Hf2NSc3 (R-3m, #166) | r²SCAN | volume per atom: 19.5 Å^3/atom
AlMg3Te4 (P2/m, #10) | r²SCAN | volume per atom: 33.7 Å^3/atom
Ag2Ga2S3Se (C2, #5) | r²SCAN | volume per atom: 22.3 Å^3/atom
Be8Mg8P32Sn15Ti (P-4, #81) | r²SCANh | volume per atom: 22.1 Å^3/atom